First-principles data

Task: estimate the DFT (PBEsol) result for a neutral N-on-Ga antisite in trigonal ordered In0.5Ga0.5N (#156) (36-atom cell).
Answer: computed gap between filled and empty levels 0.195 eV